DFT results

According to r2SCAN+D3(BJ)-ATM, Sb substituting for W (site 1 of 3) in NbW3Se7Te (P3m1) (1 in 9) has a density of states within about 0.4 eV of the Fermi level of 0.316 states/eV per atom. At the r2SCAN+SOC level, a neutral Ca-on-Ba antisite (next to 2 Ba, 8 Ca and 4 Sr) in Ca5Sr2Ba5 (C2/m, No. 12) (36-atom cell) shows a density of states within about 0.4 eV of the Fermi level of 1.399 states/eV per atom. At the r²SCAN level, Ir2Pt (I4/mmm) shows a density of states within about 0.4 eV of the Fermi level of 1.153 states/eV per atom. At the HSE level, a Cu substitutional on Pt (12-fold site) in Pt3Ti5 (P-4m2, No. 115) (1 in 12) shows a density of states within about 0.4 eV of the Fermi level of 0.511 states/eV per atom. According to GFN1-xTB (tight binding), a neutral Se vacancy (site 1 of 3) in Ti5Se8 (C2/m, No. 12) (26-atom cell) (remark: doubtful: it relaxed to a cell whose proportions differ from the given one's by over 8%) has a density of states within about 0.4 eV of the Fermi level of 2.622 states/eV per atom. At the HSE level, RuCu8 (C2/m) (remark: doubtful: a missing or small moment may come from starting with too little spin, or none) shows a density of states within about 0.4 eV of the Fermi level of 0.428 states/eV per atom. At the BEEF-vdW level, a neutral Nb-on-W antisite in Mo5WNb4 (P4/mmm, No. 123) (40-atom cell) shows a density of states within about 0.4 eV of the Fermi level of 0.641 states/eV per atom. According to HSE, Ru5Mo2W (Fmm2, No. 42) has a density of states within about 0.4 eV of the Fermi level of 0.565 states/eV per atom. According to GGA-PBEsol, Ni substituting for Cu in CaCuO2 (P4/mmm) (1 in 8) (remark: doubtful) has a density of states within about 0.4 eV of the Fermi level of 0.353 states/eV per atom and a spin polarisation near the Fermi level of -13.30 %. At the GGA-PBEsol level, Co substituting for Al in fluorite-type PtAl2 (Fm-3m) (1 in 16) shows a density of states within about 0.4 eV of the Fermi level of 0.451 states/eV per atom, a spin polarisation near the Fermi level of -9.71 %, a net spin moment of the cell of 0.613 μB and a largest spin moment on one atom of 0.803 μB. According to WC, InAuPtY (F-43m, No. 216) has a density of states within about 0.4 eV of the Fermi level of 0.465 states/eV per atom. According to r2SCAN+SOC, a Sr substitutional on Ba in LaBaSi2 (P2_1/m, No. 11) (1 in 8) has a density of states within about 0.4 eV of the Fermi level of 0.643 states/eV per atom. According to MS-PBEl, a neutral Bi-on-Ca antisite (site 2 of 2) in Ca8BiSb5 (I-4) (28-atom cell) has a density of states within about 0.4 eV of the Fermi level of 0.537 states/eV per atom. At the GGA-PBEsol level, GaTi3CN (P-3m1, No. 164) shows a density of states within about 0.4 eV of the Fermi level of 0.397 states/eV per atom. At the vdW-DF-cx level, Pd3Mg9Sr (P-1, No. 2) shows a density of states within about 0.4 eV of the Fermi level of 0.441 states/eV per atom. At the HSE level, CuAg2NiO4 (P2/m, No. 10) shows a density of states within about 0.4 eV of the Fermi level of 0.008 states/eV per atom and a largest spin moment on one atom of 0.742 μB. At the rVV10 level, TiZrSeTe3 (Pm, No. 6) shows a density of states within about 0.4 eV of the Fermi level of 0.473 states/eV per atom. According to r²SCAN, corundum V2O3 has a density of states within about 0.4 eV of the Fermi level of 0.478 states/eV per atom, a spin polarisation near the Fermi level of 99.10 % and a largest spin moment on one atom of 1.659 μB. As measured, it has an ordered moment of 1.2 μB (for V). At the GAM level, a neutral Ti vacancy (site 3 of 3) in NbTi3ZrN5 (R3m, No. 160) (40-atom cell) (remark: doubtful: the cells may differ in a second way, such as a distortion that only some of them made, so their differences needn't come from the stated change) shows a density of states within about 0.4 eV of the Fermi level of 0.391 states/eV per atom. At the r2SCAN+SOC level, Ge substituting for Si (next to 4 Si, 7 Ti and 1 V) in Ti7VSi8 (Pmmm) (1 in 16) shows a density of states within about 0.4 eV of the Fermi level of 0.581 states/eV per atom. According to HSE, As substituting for Nb in Nb3Te (Pm-3n) (8.33% As) has a density of states within about 0.4 eV of the Fermi level of 0.427 states/eV per atom. At the HSE level, a Ba substitutional on La (3-fold site) in ZnRu2La5 (Fmmm, No. 69) (1 in 20) shows a density of states within about 0.4 eV of the Fermi level of 0.733 states/eV per atom. According to GGA-PBEsol, Nb substituting for V in VIr6Rh (P4/mmm) (1 in 4) has a density of states within about 0.4 eV of the Fermi level of 0.922 states/eV per atom. According to GGA-PBEsol, a Rh substitutional on Al in purple gold (Al2Au) (1 in 32) (remark: doubtful) has a density of states within about 0.4 eV of the Fermi level of 0.348 states/eV per atom.